Calculated properties

| crystal | symmetry | functional | result |
|---|---|---|---|
| Sc4PtCu3 | R-3m, rhombohedral | r²SCAN | ⟨q_Bader⟩(Sc) 1.55 e; ⟨q_Bader⟩(Pt) -2.30 e; ⟨q_Bader⟩(Cu) -1.30 e |
| Nb2Pd8Ge | Immm, orthorhombic | r²SCAN | niobium 4d density of states at the Fermi energy per eV per niobium atom 1.11; palladium 4d density of states at the Fermi energy per eV per palladium atom 0.16; germanium 4s density of states at the Fermi energy per eV per germanium atom 0.021; germanium 4p density of states at the Fermi energy per eV per germanium atom 0.11 |
| YAgO2 | P6_3/mmc, hexagonal | r²SCAN with spin–orbit coupling | r2SCAN+SOC band gap 2.86 eV |
| TiNbTe4 | C2/m | r²SCAN+rVV10 | ΔHf -0.66 eV/atom |
| Ca2MgCu6 | P-3m1, trigonal | r²SCAN | smallest copper–copper separation d_min 2.44 angstrom; shortest Mg–Cu bond length 2.70 angstrom; shortest Ca–Cu bond length 3.04 angstrom |
| C10H10BrClN2OS | P-1, triclinic | r²SCAN+rVV10 | C45 0.9 GPa; C46 -1.2 GPa; C56 0.9 GPa |
| cubic strontium tin oxide | - | r²SCAN | energy offset between the first and second valence bands 0.00 eV |
| Y3Co | Pnma, orthorhombic | r²SCAN | shortest Y–Co bond length 2.66 angstrom |
| VFePt3 | C2/c, monoclinic | r²SCAN | theoretical Eg^SOC 0.00 eV |
| Rb2MgBr3Cl | Immm, orthorhombic | r²SCAN+rVV10 shifted to the HSE06 gap | photon energy hν at the 1 per micron onset of direct absorption 5.57 eV; theoretical energy difference ΔE (absorption onset minus band gap) 0.20 eV; photon energy hν at the 10 per micron onset of direct absorption 6.45 eV; direct-transition absorption coefficient α(589 nm) 0.00 per μm; theoretical maximum power conversion efficiency of a 0.5 μm thick solar cell from direct absorption 0.0 % |
| VNi14Sn | P4/mmm, tetragonal | r²SCAN | vanadium 3d density of states at the Fermi energy per eV per vanadium atom 1.12; nickel 3d density of states at the Fermi energy per eV per nickel atom 1.14; tin 5s density of states at the Fermi energy per eV per tin atom 0.022; tin 5p density of states at the Fermi energy per eV per tin atom 0.29 |
| YPd4Ga2 | P4_2/mnm, tetragonal | r²SCAN | yttrium 4d density of states at the Fermi energy per eV per yttrium atom 0.51; palladium 4d density of states at the Fermi energy per eV per palladium atom 0.20; gallium 4s density of states at the Fermi energy per eV per gallium atom 0.046; gallium 4p density of states at the Fermi energy per eV per gallium atom 0.39 |
| SrAgGa3 | I4mm, tetragonal | r²SCAN | color coordinate L* 81; redness (a*) 3; b* coordinate in CIELAB colour space 7; C*ab 7 |
| Cu3Ag | C2/m, monoclinic | r²SCAN | resistivity–mean free path product along the worst axis 9.03 ×10⁻¹⁶ Ω m² |
| Sc2ZnSe | Cmcm | r²SCAN | C_abs/V of a small sphere in water (400–700 nm) 28 μm²/μm³; C_abs/V of a small sphere in water (700–1350 nm) 8.4 μm²/μm³ |
| NiTcBr6 | P-31m, trigonal | r²SCAN+U+rVV10 | number of electrons in occupied 3d states per Ni atom 8.4; DOS-weighted average of E − E_VBM over occupied Ni 3d states -3.49 eV; number of electrons in occupied 4d states per Tc atom 5.3; DOS-weighted average of E − E_VBM over occupied Tc 4d states -2.80 eV; number of electrons in occupied 4p states per Br atom 5.3; DOS-weighted average of E − E_VBM over occupied Br 4p states -2.01 eV |